Computed values

HfI4 adsorbed on OH-terminated 4H-SiC(0001), with one OH on each top Si atom, undissociated, 1.02 molecules/nm² / r2SCAN+rVV10 (remark: not checked against measurements; an idealized termination) / adsorption energy (negative if bound): -0.77 eV
NH3 on beta-Si3N4 (0001) having 6.0 NH2/nm² plus 6.0 NH/nm², undissociated, 0.67 molecules/nm² / rev-vdW-DF2//r2SCAN+rVV10 (remark: not checked against measurements) / adsorption energy (negative if bound): -0.24 eV
HfCp(NMe2)3 adsorbed on Si0.5Ge0.5(100)-(2×1), with one Cl on each dimer atom, undissociated, 0.82 molecules/nm² / r2SCAN+rVV10 (remark: not checked against measurements; the gap nearly closes, so it's sensitive to the cell and method; one random arrangement of the alloy) / adsorption energy (negative if bound): -0.63 eV
Al(CH3)3 adsorbed on the bare InP(110) surface, undissociated, 0.68 molecules/nm² / r2SCAN+rVV10 (remark: this method missed its lab check; counts from the monomer, though the vapour can be largely dimers) / adsorption energy (negative if bound): -1.45 eV
CoH(PF3)4 on Co/Si-terminated CoSi(100) with 15.4 preadsorbed Si atoms per nm², A = 1.56 nm² / RPBE//rev-vdW-DF2 (remark: the same calculation in rev-vdW-DF2 missed its lab check on clean surfaces; the layer is metastable) / adsorption energy (negative if bound): 0.28 eV / change in adsorption energy from the clean surface (positive if weaker): -0.30 eV
HBr on fluorinated α-Al2O3(0001), bridging F density 15.3 × 10¹⁴ cm⁻², undissociated, 0.73 molecules/nm² / RPA@PBEsol//r2SCAN+rVV10 (remark: not checked against measurements) / adsorption energy (negative if bound): -0.10 eV
adsorbed TiF3 on Si-terminated C54-TiSi2(111) / RPBE//rev-vdW-DF2 (remark: the same calculation in rev-vdW-DF2 missed its lab check) / adsorption energy (negative if bound): -1.14 eV / formation energy (against Ti(s), HF(g) and H2(g)): -4.51 eV
HF adsorbed on Cl-terminated Si(111), with one Cl on each top Si atom, undissociated, 0.87 molecules/nm² / RPBE-D3//r2SCAN+rVV10 (remark: not checked against measurements) / adsorption energy (negative if bound): -0.14 eV
AlMe2(OiPr) adsorbed on hydroxylated monoclinic ZrO2(-111), with 4.5 bridging OH per nm², undissociated, 0.75 molecules/nm² / ωB97M-V//r2SCAN+rVV10 (remark: not checked against measurements; counts from the monomer, though the vapour can be largely dimers; a bond of the surface opens) / adsorption energy (negative if bound): -3.22 eV
CF2 on clean W(110), undissociated, 0.88 molecules/nm² / vdW-DF2 (remark: the same calculation in r2SCAN+rVV10 missed its lab check; at best metastable, as a reacted form is lower in r2SCAN+rVV10) / adsorption energy (negative if bound): -1.99 eV
SiCl2 adsorbed on OH-terminated amorphous SiO2 (4.1 OH nm⁻²), undissociated, 0.69 molecules/nm² / ωB97M-V//r2SCAN+rVV10 (remark: the same calculation in r2SCAN+rVV10 missed its lab check; one small patch, and a learned potential made the glass; the surface is metastable, as it has a lower form; at best metastable, as a reacted form is lower in r2SCAN+rVV10) / adsorption energy (negative if bound): -0.93 eV
HBr adsorbate on a hydroxylated TiO2(001) anatase surface with a terminal OH coverage of 4.7 per nm², undissociated, 0.78 molecules/nm² / RPBE-D3//r2SCAN+rVV10 (remark: not checked against measurements; the real surface's reconstruction is left out; at best metastable, as a reacted form is lower in r2SCAN+rVV10) / adsorption energy (negative if bound): -0.43 eV